DFT results

1. MoSi2 (C11b), (112)[1-10] symmetric tilt GB, P on Si site, solute in place of a boundary-plane Si atom, 1 per 0.82 nm²: r2SCAN (remark: not checked against measurements; the solute relaxes over 1 Å off that site) E_seg relative to a substitutional site in bulk MoSi2 (negative if bound) -0.78 eV